{"compound": "splitting of CH3OH* into CH3* and OH* on the (211) face of iridium with preadsorbed fluorine at 12.8 × 10¹⁴ cm⁻²", "system": "surface cell area 1.09 nm²", "method": "harmonic transition-state theory on r2SCAN+rVV10//rev-vdW-DF2", "remark": "the same calculation in rev-vdW-DF2 missed its lab check on clean surfaces' barriers; the barrier may be far too high, as the path may not begin at the reactant's lowest pose", "log10(k1/s⁻¹), forward step, T = 200 °C": -5.5, "log10(k1/s⁻¹), forward step, T = 300 °C": -2.3, "log10(k1/s⁻¹), forward step, T = 400 °C": 0.0}
{"compound": "reaction Rh(CH2CHCHCH2)(Cp)* + O* → Rh(CH2CHCHCH2)* + cyclo[CH(O)CHCHCHCH]* on Rh(211) precovered with 7.9 O per nm²", "system": "surface cell area 1.78 nm²", "method": "harmonic transition-state theory on optB88-vdW//rev-vdW-DF2", "remark": "the same calculation in rev-vdW-DF2 missed its lab check on clean surfaces' barriers; the layer rearranges into a higher form than its reference, and a lower one may exist; the surface itself rearranges; only an estimate, as no saddle converged; may be too fast, as any rise to the separated fragments isn't counted", "200 °C forward rate constant per site at unit coverages, log10(k/s⁻¹)": -28.8, "300 °C forward rate constant per site at unit coverages, log10(k/s⁻¹)": -21.5, "400 °C forward rate constant per site at unit coverages, log10(k/s⁻¹)": -16.4}
{"compound": "the reaction N2O* → NO* + N* on Mo(110) precovered with 2.3 (EtCp) per nm²", "system": "1.75 nm² cell", "method": "harmonic transition-state theory on r2SCAN+rVV10//rev-vdW-DF2", "remark": "the same calculation in rev-vdW-DF2 missed its lab check on clean surfaces' barriers; an adsorbed state may be short-lived; it may split as it lands", "log10(k1/s⁻¹), forward step, T = 200 °C": 7.0, "log10(k1/s⁻¹), forward step, T = 300 °C": 8.1, "log10(k1/s⁻¹), forward step, T = 400 °C": 8.8}
{"compound": "reaction Ru(cod)(CO)3* → Ru(cod)(CO)2* + CO* on Ru(0001) precovered with 7.5 NH per nm²", "system": "1.59 nm² cell, cod: 1,5-cyclooctadiene", "method": "harmonic transition-state theory on RPBE//rev-vdW-DF2", "remark": "it may split as it lands; the layer has a lower arrangement that the search missed; may be too fast, as any rise to the separated fragments isn't counted; the reactant is unbound in this method, so this means little", "log10(k1/s⁻¹), forward step, T = 200 °C": 12.7, "log10(k1/s⁻¹), forward step, T = 300 °C": 12.8, "log10(k1/s⁻¹), forward step, T = 400 °C": 12.8}